Computed values

| Crystal | System | Theory | Remark | Result |
|---|---|---|---|---|
| the reaction SiCl* → Cl* + Si* on Ru/Si-terminated CsCl-type RuSi(110) | - | harmonic transition-state theory on RPBE//rev-vdW-DF2 | - | log10 kf(200 °C) in s⁻¹ 1.4; log10 kf(300 °C) in s⁻¹ 3.4; log10 kf(400 °C) in s⁻¹ 4.7; log10 of the reverse rate coefficient in s⁻¹ per surface site at 300 °C, for unit coverages of the reacting species 11.8 |
| HCl adsorbed on α-cristobalite SiO2(101) with 4.9 NH2 per nm² | coverage 0.61 per nm², intact | ωB97M-V//r²SCAN+rVV10 | not checked against measurements; the surface is metastable, as it has a lower form; at best metastable, as a reacted form is lower in r2SCAN+rVV10 | adsorption energy, negative when adsorption is favourable -0.41 eV |